According to DFT (r2SCAN), Li3Cu2SbO6 (space group C2/m) has a density of 5.22 g/cm³, an energy above competing phases of 34 meV/atom and a cohesive energy of 4.24 eV/atom. According to DFT (r2SCAN), V3Pt (space group P4/mmm) (ISPIN = 1) has a formation energy of -0.33 eV/atom. At the a learned potential, harmonic, on a structure that the potential relaxed and DFT didn't level, SbPO2F4 (space group C2) shows a lowest optical phonon at Γ (negative if imaginary) by a learned potential of 45 cm⁻¹, a highest phonon at Γ without the LO shift by a learned potential of 1241 cm⁻¹, a lowest phonon among the waves that double the cell (negative if imaginary) by a learned potential of -35 cm⁻¹, a most imaginary phonon (negative, or 0 if there is none) by a learned potential of -35 cm⁻¹ and a top of the phonon spectrum by a learned potential of 1386 cm⁻¹. At the DFT (r2SCAN) level, HfZrO4 (space group P-4m2) shows a magnetic moment of 0.00 μB/atom. At the DFT (r2SCAN) level, Zn2(NH2)F3 (space group C2) shows a density of 3.69 g/cm³ and a cohesive energy of 3.47 eV/atom. At the DFT (r2SCAN) level, Li3Yb3Sb2As (space group P-62m) shows a formation energy of -1.08 eV/atom. According to a study of an altermagnet's splitting in HSE06 (with r²SCAN's k-mesh correction), GaRuO4 (space group I41md) (remark: from a coarse k-mesh) has a mean altermagnetic splitting in HSE06 of 0.114 eV. According to DFT (r2SCAN), NaAgHfF6 (space group P-6) has a formation energy of -3.21 eV/atom. At the r²SCAN+U+rVV10 level, RbCrI3 (space group P-1) shows a formation energy of -1.00 eV/atom. At the r²SCAN+rVV10 level, Hg2CdF6 (space group P-62m) shows a theoretical band gap of 1.85 eV. According to DFT (r2SCAN), TaRhSi (space group Pnma) has a shear modulus of 131.2 GPa and a Young's modulus of 336 GPa. At the r²SCAN+U level, Cr3TiO4 (space group Cmmm) shows a formation energy of -2.03 eV/atom. At the G₀W₀@r²SCAN, before the exciton level, zinc blende ZnSe shows a theoretical band gap by G0W0, before the exciton of 2.77 eV. At the r²SCAN+U level, Bi2MnFeO6 (space group C2/m) shows a volume of 14.4 Å³/atom. At the r²SCANh level, KSnN (space group P63mc) shows a theoretical least direct gap of 2.18 eV, a theoretical band gap with spin-orbit coupling of 2.10 eV, a density of 4.69 g/cm³ and an energy above competing phases of 161 meV/atom. At the r²SCAN+U level, LiCrO2 (space group P63mc) shows a density of 4.30 g/cm³ and an energy above competing phases of 18 meV/atom. According to r²SCAN+D4, GaTeCl (space group P3m1) has an exfoliation energy of 15.2 meV/Å². At the r²SCAN linear response, Monte Carlo level, SrCaCo2O5 (space group Pmmm) shows a Néel temperature by linear response of 714 K. At the DD-r²SCANH with spin-orbit coupling level, RbClO4 (space group I41/amd) shows a theoretical band gap of 10.80 eV. According to DFT (r2SCAN), kesterite Ag2ZnGeS4 (space group I-4) has a density of 4.66 g/cm³, an energy above competing phases of -19 meV/atom and a cohesive energy of 3.35 eV/atom. In the lab, Ag2ZnGeS4 (tetragonal) shows a density of 4.6799 g/cm³ (calculated from X-ray lattice parameters). At the r²SCAN+U level, Mn2TiRuO6 (space group R3) shows a theoretical least direct gap of 0.25 eV. According to r²SCAN+rVV10, NaMn(OH)4 (space group P-1) has a density of 2.72 g/cm³, an energy above competing phases of 21 meV/atom and a cohesive energy of 4.00 eV/atom. According to hybrid DFT (HSE06), Mn2SeS (space group I-42d) has a theoretical least direct gap of 3.23 eV. At the DD-r²SCANH with spin-orbit coupling level, KPt2S3 (space group R-3m) shows a theoretical band gap of 2.06 eV. At the DFT (r2SCAN) level, NaSiBO4 (space group I-4) (ISPIN = 1) shows a bulk modulus of 103 GPa. At the DFT (r2SCAN) level, Ba2CrRuO6 (space group R3m) shows a largest atomic moment of 2.12 μB and a magnetisation of 0.00 T. At the DFT (r2SCAN) level, cubic double perovskite Ba2GdRuO6 shows a shear modulus of 74 GPa and a Young's modulus of 190 GPa. At the r²SCAN+rVV10 level, MnS (space group P42/mnm) shows a formation energy of -1.07 eV/atom. Measurements on MnS (green, I, Fm-3m) find a formation enthalpy of -48.8 kcal/mol. At the DFT (r2SCAN) level, ScCrO3 (space group R3c) shows a volume of 10.5 Å³/atom. According to RPBE, Cd2Pt2O7 (space group Fd-3m) (compare: mixture) has a volume in RPBE of 12.54 Å³ per atom and a formation energy in RPBE of -0.562 eV per atom. At the DFT (r2SCAN) level, WOsSi (space group Pnma) shows a density of 15.75 g/cm³, an energy above competing phases of 99 meV/atom, a cohesive energy of 7.08 eV/atom and a states at Fermi level of 0.45 per eV per atom. According to DFT (r2SCAN), SrNi4PtSi3 (space group Cmcm) has a magnetic moment of 0.00 μB/atom.